{"compound": "monoclinic In2TaO5", "space_group": "Pc, monoclinic", "method": "r2SCAN", "net spin moment [μ_B/atom]": 0.0}
{"compound": "tetragonal ScZrTiFe6", "space_group": "I-4m2, tetragonal", "method": "r2SCAN", "net spin moment [μ_B/atom]": 1.1}
{"compound": "tetragonal Fe3Rh4In", "space_group": "P4/mmm, tetragonal", "method": "r2SCAN", "net spin moment [μ_B/atom]": 1.7}
{"compound": "hexagonal GdIBr", "space_group": "P63mc, hexagonal", "method": "r2SCAN+rVV10", "net spin moment [μ_B/atom]": 0.0}
{"compound": "Zn5Fe5GaGeS16", "space_group": "P1", "method": "r2SCAN", "remark": "the magnetic order is undecided", "net spin moment [μ_B/atom]": 0.2}
{"compound": "monoclinic BiGa3O6", "space_group": "C2/c, monoclinic", "method": "r2SCAN+rVV10", "net spin moment [μ_B/atom]": 0.0}
{"compound": "rhombohedral TiAu6", "space_group": "R-3, rhombohedral", "method": "r2SCAN", "net spin moment [μ_B/atom]": 0.0}
{"compound": "triclinic Cu2Ge2Te3", "space_group": "P-1, triclinic", "method": "r2SCAN+rVV10", "net spin moment [μ_B/atom]": 0.0}
{"compound": "orthorhombic ZrNbMoS5", "space_group": "Cmc21, orthorhombic", "method": "r2SCAN+rVV10", "net spin moment [μ_B/atom]": 0.0}
{"compound": "orthorhombic La3Al7", "space_group": "Cmcm, orthorhombic", "method": "r2SCAN", "net spin moment [μ_B/atom]": 0.0}
{"compound": "tetragonal Ti2GeO6", "space_group": "P42/mnm, tetragonal", "method": "HSE06", "net spin moment [μ_B/atom]": 0.0}
{"compound": "cubic GdBi3O6", "space_group": "Pa-3, cubic", "method": "r2SCAN+rVV10", "remark": "the magnetic order is undecided", "net spin moment [μ_B/atom]": 0.7}
{"compound": "triclinic ErH2(BH4)", "space_group": "P-1, triclinic", "method": "HSE06+D3", "remark": "4f moments left out", "net spin moment [μ_B/atom]": 0.0}
{"compound": "CrIr2Ag", "space_group": "P4/mmm", "method": "r2SCAN", "net spin moment [μ_B/atom]": 0.5}
{"compound": "orthorhombic CsAuHg", "space_group": "Pnma, orthorhombic", "method": "r2SCAN", "net spin moment [μ_B/atom]": 0.0}
{"compound": "MoCrAl2Ge2", "space_group": "P3112", "method": "r2SCAN", "net spin moment [μ_B/atom]": 0.3}
{"compound": "monoclinic Ge3MoN3", "space_group": "C2/c, monoclinic", "method": "r2SCAN", "net spin moment [μ_B/atom]": 0.0}
{"compound": "monoclinic Lu2RuO5", "space_group": "P21/c, monoclinic", "method": "HSE06", "net spin moment [μ_B/atom]": 0.0}
{"compound": "La3TiO6", "space_group": "Cmc21", "method": "HSE06", "net spin moment [μ_B/atom]": 0.1}
{"compound": "orthorhombic MoRh2Cu", "space_group": "Pmc21, orthorhombic", "method": "r2SCAN", "net spin moment [μ_B/atom]": 0.0}
{"compound": "orthorhombic Th2ZrNbSb2", "space_group": "Immm, orthorhombic", "method": "r2SCAN", "net spin moment [μ_B/atom]": 0.0}
{"compound": "tetragonal Nb2MoO7", "space_group": "I4mm, tetragonal", "method": "r2SCAN+rVV10", "net spin moment [μ_B/atom]": 0.0}
{"compound": "rhombohedral CdSb", "space_group": "R-3m, rhombohedral", "method": "r2SCAN+D4", "net spin moment [μ_B/atom]": 0.0}
{"compound": "triclinic NbGe5", "space_group": "P1, triclinic", "method": "r2SCAN", "net spin moment [μ_B/atom]": 0.0}